Simulation summary

formula & symmetry & theory & result \\
\hline
Mn$_{2}$Fe$_{2}$Ir$_{2}$AlB$_{2}$ & Cmmm & r²SCAN & energy gain of the most stable spin configuration, collinear or otherwise, over ferromagnetic alignment 0.0 meV per magnetic atom \\
Fe6InRh5O18 & P3 & r²SCAN+U & energy gain of the most stable spin configuration, collinear or otherwise, over ferromagnetic alignment 106 meV per magnetic atom; magnetization allowing for noncollinear spins 0.37 T; net moment per magnetic atom from an unconstrained noncollinear calculation 1.67 μ_B \\
Mn$_{2}$CuGa & P4/mmm & r²SCAN & energy gain of the most stable spin configuration, collinear or otherwise, over ferromagnetic alignment 18 meV per magnetic atom \\
Mo2O5 & Cccm & r²SCAN+U & energy gain of the most stable spin configuration, collinear or otherwise, over ferromagnetic alignment 6 meV per magnetic atom \\
KSr3AlTiRu2O12 & Fd-3m & r²SCAN & energy gain of the most stable spin configuration, collinear or otherwise, over ferromagnetic alignment 108 meV per magnetic atom \\
Th$_{2}$W$_{2}$O$_{7}$ & Fd$\bar{3}$m & r²SCAN & energy gain of the most stable spin configuration, collinear or otherwise, over ferromagnetic alignment 101 meV per magnetic atom \\
Zn$_{7}$Fe$_{22}$O$_{40}$ & Cm & r²SCAN+U & energy gain of the most stable spin configuration, collinear or otherwise, over ferromagnetic alignment 92 meV per magnetic atom \\
NaCu$_{3}$Zn$_{2}$Ru$_{2}$O$_{12}$ & Pn$\bar{3}$ & r²SCAN+U & energy gain of the most stable spin configuration, collinear or otherwise, over ferromagnetic alignment 58 meV per magnetic atom \\